Simulation summary

Sr₃BiV₃O₁₂ (C2/m)
functional: r2SCAN
hole mass (normal to the ab plane): 1.7 m_e
hole mass (along b): 5.1 m_e
hole mass (along a): 6.1 m_e